V_Se in the near-interface region of amorphous Al₂O₃ on a WSe₂ monolayer, interface 1, 1.6 Å into the single-layer WSe₂, bonded to 3 W by r2SCAN+rVV10 (remark: one site in one model; one charge is only metastable; includes a wider rearrangement of the stack; the same calculation in HSE06 missed its lab check) => ε(-1/-2) − E_VBM (monolayer WSe₂) 1.67 eV